Simulation summary

Y4GaSe3 (Pm-3m) / r²SCAN / electron occupation of the 4d subshell per yttrium atom: 2.1 / electron occupation of the 4s subshell per gallium atom: 1.2 / band center ε_4s − E_F of occupied Ga states: -6.16 eV / electron occupation of the 4p subshell per gallium atom: 2.5 / band center ε_4p − E_F of occupied Ga states: -1.30 eV / electron occupation of the 4p subshell per selenium atom: 4.6
ordered Ba0.75Ca0.25 (P4/mmm, #123) / r²SCAN / electron occupation of the 5p subshell per barium atom: 6.0 / band center ε_5p − E_F of occupied Ba states: -14.63 eV
CaPd4B (Pnma, #62) / r²SCAN / electron occupation of the 4d subshell per palladium atom: 9.3 / band center ε_4d − E_F of occupied Pd states: -3.05 eV / electron occupation of the 2p subshell per boron atom: 2.3 / band center ε_2p − E_F of occupied B states: -4.67 eV
Cs3SnPSe7 (P-1, #2) / r2SCAN+rVV10 / electron occupation of the 5p subshell per cesium atom: 6.0 / band center ε_5p − E_VBM of occupied Cs states: -7.71 eV / electron occupation of the 5s subshell per tin atom: 1.3 / band center ε_5s − E_VBM of occupied Sn states: -7.72 eV / electron occupation of the 5p subshell per tin atom: 2.1 / electron occupation of the 3p subshell per phosphorus atom: 3.0
tin(II) carbonate (SnCO3) (Pnma, #62) / r²SCAN / electron occupation of the 2p subshell per oxygen atom: 4.7 / band center ε_2p − E_VBM of occupied O states: -4.23 eV
CuAg4S2 (R-3m) / r²SCAN / electron occupation of the 3d subshell per copper atom: 9.7 / band center ε_3d − E_F of occupied Cu states: -3.49 eV / electron occupation of the 4d subshell per silver atom: 9.8 / band center ε_4d − E_F of occupied Ag states: -4.80 eV / electron occupation of the 3p subshell per sulfur atom: 4.9 / band center ε_3p − E_F of occupied S states: -4.07 eV
EuCd2As2 (P-3m1, #164) / r2SCAN+rVV10 / electron occupation of the 5d subshell per europium atom: 1.6 / electron occupation of the 4f subshell per europium atom: 6.9 / band center ε_4f − E_F of occupied Eu states: -0.39 eV / electron occupation of the 4d subshell per cadmium atom: 10 / band center ε_4d − E_F of occupied Cd states: -9.87 eV / electron occupation of the 4s subshell per arsenic atom: 1.6
Ca3CdSe4 (P4/mmm, #123) / r2SCAN+rVV10 / electron occupation of the 4d subshell per cadmium atom: 10 / band center ε_4d − E_VBM of occupied Cd states: -7.94 eV / electron occupation of the 4p subshell per selenium atom: 5.4 / band center ε_4p − E_VBM of occupied Se states: -1.75 eV
NiCu2Al3 (P4/mmm, #123) / r²SCAN / electron occupation of the 3d subshell per nickel atom: 9.0 / band center ε_3d − E_F of occupied Ni states: -2.64 eV / electron occupation of the 3d subshell per copper atom: 9.7 / band center ε_3d − E_F of occupied Cu states: -4.50 eV / electron occupation of the 3p subshell per aluminum atom: 2.5 / band center ε_3p − E_F of occupied Al states: -4.80 eV
Ba3FeTa2O9 (C2/m, #12) / r2SCAN+U / electron occupation of the 2p subshell per oxygen atom: 5.1 / band center ε_2p − E_VBM of occupied O states: -3.71 eV
Fe2IrCl8 (Cm, #8) / r2SCAN+U+rVV10 / electron occupation of the 3d subshell per iron atom: 6.0 / band center ε_3d − E_VBM of occupied Fe states: -4.90 eV / electron occupation of the 5d subshell per iridium atom: 7.4 / band center ε_5d − E_VBM of occupied Ir states: -2.49 eV / electron occupation of the 3p subshell per chlorine atom: 5.4 / band center ε_3p − E_VBM of occupied Cl states: -3.09 eV
C16H16O4S (P-1) / r2SCAN+rVV10 / electron occupation of the 2p subshell per carbon atom: 2.7 / band center ε_2p − E_VBM of occupied C states: -5.24 eV / electron occupation of the 1s subshell per hydrogen atom: 0.7 / band center ε_1s − E_VBM of occupied H states: -5.53 eV / electron occupation of the 2p subshell per oxygen atom: 4.4 / band center ε_2p − E_VBM of occupied O states: -4.19 eV
TiCu4Al (Cmmm, #65) / r²SCAN / electron occupation of the 3d subshell per titanium atom: 3.1 / band center ε_3d − E_F of occupied Ti states: -2.44 eV / electron occupation of the 3d subshell per copper atom: 9.7 / band center ε_3d − E_F of occupied Cu states: -3.85 eV / electron occupation of the 3p subshell per aluminum atom: 2.9 / band center ε_3p − E_F of occupied Al states: -4.09 eV
CaI2·2H2O (C2/m) / r2SCAN+rVV10 / electron occupation of the 2p subshell per oxygen atom: 5.1 / band center ε_2p − E_VBM of occupied O states: -4.86 eV / electron occupation of the 1s subshell per hydrogen atom: 0.4 / band center ε_1s − E_VBM of occupied H states: -7.71 eV / electron occupation of the 5p subshell per iodine atom: 5.7 / band center ε_5p − E_VBM of occupied I states: -0.88 eV
ZrAu3Zn2 (P-3m1, #164) / r²SCAN / electron occupation of the 4d subshell per zirconium atom: 3.4 / band center ε_4d − E_F of occupied Zr states: -2.83 eV / electron occupation of the 5d subshell per gold atom: 9.7 / band center ε_5d − E_F of occupied Au states: -5.19 eV / electron occupation of the 3d subshell per zinc atom: 10 / band center ε_3d − E_F of occupied Zn states: -7.75 eV
Ho3NTe3 (P2_1/c, #14) / r2SCAN+rVV10 / electron occupation of the 5d subshell per holmium atom: 1.8 / band center ε_5d − E_VBM of occupied Ho states: -2.90 eV / electron occupation of the 2p subshell per nitrogen atom: 4.1 / band center ε_2p − E_VBM of occupied N states: -2.77 eV / electron occupation of the 5s subshell per tellurium atom: 1.7 / band center ε_5s − E_VBM of occupied Te states: -10.70 eV
LaGaAl (Pnma, #62) / r²SCAN / electron occupation of the 5d subshell per lanthanum atom: 2.2 / band center ε_5d − E_F of occupied La states: -1.97 eV / electron occupation of the 4f subshell per lanthanum atom: 0.1 / band center ε_4f − E_F of occupied La states: -1.49 eV / electron occupation of the 4s subshell per gallium atom: 1.1 / band center ε_4s − E_F of occupied Ga states: -6.45 eV
PbZnNiO4 (Imma, #74) / r2SCAN+U / electron occupation of the 3d subshell per nickel atom: 8.2 / band center ε_3d − E_VBM of occupied Ni states: -2.68 eV / electron occupation of the 2p subshell per oxygen atom: 5.1 / band center ε_2p − E_VBM of occupied O states: -2.99 eV
ordered Hf0.25Zr0.75O2 (P-1, #2) / r²SCAN / electron occupation of the 5d subshell per hafnium atom: 1.6 / band center ε_5d − E_VBM of occupied Hf states: -3.33 eV / electron occupation of the 4d subshell per zirconium atom: 1.7 / band center ε_4d − E_VBM of occupied Zr states: -3.29 eV / electron occupation of the 2p subshell per oxygen atom: 4.9 / band center ε_2p − E_VBM of occupied O states: -2.30 eV
Cu2AgSn (Fm-3m, #225) / r²SCAN / electron occupation of the 3d subshell per copper atom: 9.8 / band center ε_3d − E_F of occupied Cu states: -3.36 eV / electron occupation of the 4d subshell per silver atom: 9.8 / band center ε_4d − E_F of occupied Ag states: -5.45 eV / electron occupation of the 5s subshell per tin atom: 1.6 / band center ε_5s − E_F of occupied Sn states: -8.10 eV
USiAsO (Pmmn, #59) / r²SCAN / electron occupation of the 6d subshell per uranium atom: 1.8 / band center ε_6d − E_F of occupied U states: -4.94 eV / electron occupation of the 5f subshell per uranium atom: 2.9 / band center ε_5f − E_F of occupied U states: -1.16 eV / electron occupation of the 3p subshell per silicon atom: 2.3 / band center ε_3p − E_F of occupied Si states: -3.52 eV
Pd2PtBi2 (R-3m) / r²SCAN / electron occupation of the 4d subshell per palladium atom: 9.4 / band center ε_4d − E_F of occupied Pd states: -2.81 eV / electron occupation of the 5d subshell per platinum atom: 9.1 / band center ε_5d − E_F of occupied Pt states: -3.19 eV / electron occupation of the 6s subshell per bismuth atom: 1.8 / band center ε_6s − E_F of occupied Bi states: -11.08 eV
Y3Mg3PtGa2 (P-62m, #189) / r²SCAN / electron occupation of the 4d subshell per yttrium atom: 2.2 / band center ε_4d − E_F of occupied Y states: -1.59 eV / electron occupation of the 5d subshell per platinum atom: 9.3 / band center ε_5d − E_F of occupied Pt states: -3.23 eV / electron occupation of the 4s subshell per gallium atom: 1.3 / band center ε_4s − E_F of occupied Ga states: -6.07 eV
Fe3Co4Rh (P4/mmm, #123) / r²SCAN / electron occupation of the 3d subshell per iron atom: 6.6 / band center ε_3d − E_F of occupied Fe states: -3.37 eV / electron occupation of the 3d subshell per cobalt atom: 7.7 / band center ε_3d − E_F of occupied Co states: -2.94 eV / electron occupation of the 4d subshell per rhodium atom: 8.4 / band center ε_4d − E_F of occupied Rh states: -3.42 eV